CsMgZn3Sb3 (space group Pmm2); r2SCAN; energy of formation -0.34 eV per atom
Sb3Al2N5 (space group I-4m2), on the lattice of In3Al2N5; SCAN; density of states within about 0.2 eV of the Fermi level 0.358 states/eV per atom
Ca3Ga2O6 (space group I4/mmm), at 3 GPa; r2SCAN; volume 12.0 Å³ per atom
Zn2Sb (space group P63/mmc); HSE12s; density of states within about 0.2 eV of the Fermi level 0.378 states/eV per atom
Al2 Te5 (space group #87); r2SCAN; density 4.941 g/cm³; mean distance to the nearest neighbour 2.705 Å; lattice constant a 8.203 Å; lattice constant c 6.912 Å; mean distance from Te to its 3 nearest neighbours 2.834 Å
rutile niobium dioxide; MACE-MPA-0 (machine-learned potential) (remark: without LO-TO splitting); top optical phonon 534 cm⁻¹
K1 Se2 Y1 (space group #164); r2SCAN+D3(BJ); lowest optical phonon at the zone centre (negative if imaginary) 88.39 cm⁻¹; mean electronic relative permittivity 4.913; long-wavelength refractive index (mean over directions) 2.217; birefringence (extraordinary less ordinary index) -0.280
Nb1 Ta2 W3 (space group #123); HSE06; density of states within about 0.4 eV of the Fermi level 0.637 states/eV per atom